Computed values

DFT-r2SCAN gives an O atom (bonded to 1 In, 1 Ga and 2 Zn at 1.88 to 2.45 Å) in amorphous InGaZnO4 generated with a cooling rate of 270 K/ps (pristine, quenched model 1) (remark: such values missed their lab check; a learned potential made the glass) a ¹⁷O C_Q of 5.58 MHz and a quadrupole asymmetry parameter η of 0.20. CCSD(T)//PBE0-D3(BJ) predicts that the gas-phase reaction Ge(OMe)4 → GeH(OMe)3 + HCHO (remark: not checked against measurements) has a ΔH‡_298K for a single step of 278.4 kJ/mol. LDA on r2SCAN+rVV10 geometries predicts that a shorted capacitor of polar (Pca21) Hf0.5Zr0.5O2 (111) between Ru(0001) electrodes (6 cation planes thick, ordered alloy, hcp Ru strained to fit the film, abrupt single-domain model, polarization counted from cubic fluorite, polarized from bottom to top, with one added O atom just under cation plane 2 from the bottom (by its place in the cubic fluorite), one per 45 Å², neutral cell) (remark: not checked against measurements; the defect is spread over several sites) has a formation energy of the added O (relative to O2 at 0 K, uncorrected) of -2.26 eV. r2SCAN+rVV10 predicts that the etch step (*O)3Si(OH) + HCl(g) → (*O)2SiCl(OH) + *OH (HCl breaking the Si-O back bond) on amorphous SiO2 with 2.1 OSiMe3 and 2.1 OH per nm² (at the Si that starts bonded to O at 1.61, O at 1.61, O at 1.62 and O at 1.65 Å, whose 1.65 Å bond breaks, 1.45 nm² cell) (remark: one patch of a glass that a learned potential made; one site of one small amorphous model; the reference surface relaxed to a lower form; so low a frequency is only rough) has a transition-state imaginary frequency ν‡ (lower limit) of 140 cm^-1. LAK on r2SCAN geometries gives Si3Ge (P-4m2) with a substitutional Sb concentration of 7.5×10²⁰/cm³ (6.25% of Ge lattice sites) (atomically ordered alloy, neutral dopants on a regular lattice, r2SCAN cell of the dopant-free crystal, SOC off) (remark: not checked against measurements) a free electrons per dopant of 1. rev-vdW-DF2 gives SiH2F_ads on tungsten (110) (remark: this method missed its lab check) a formation energy referenced to gas-phase HF, SiH4 and H2 of -3.43 eV. one-shot HSE06 on r2SCAN+rVV10 orbitals and geometries gives an unsupported 4-cation-layer slab model of the brookite TiO2 (001) surface (9.2 x 5.4 x 5.1 Å reference cell for hkl, uncovered surfaces) (remark: this method missed its lab check; the k-mesh can miss a band edge) a mean bulk-based ionization potential (IP) of the top and bottom surfaces of 8.12 eV. DFT-r2SCAN gives the P63mc phase of ZnO incorporating 2.6×10²¹ La atoms per cm³ in place of 6.25% of its Zn atoms (periodic dopants in the neutral charge state, lattice vectors of the r2SCAN-relaxed undoped host, spin-orbit effects omitted) (remark: the same calculation in HSE06 missed its lab check) an increase in the optical gap ΔEg,opt (undoped host, rigid bands, equal electron density) of 1.998 eV, a Drude effective mass of the dopant-free host with as many conduction electrons, modelled with rigid bands of 0.584 mₑ and an unscreened plasma energy of the undoped host in the rigid-band approximation at the same electron concentration of 2.50 eV.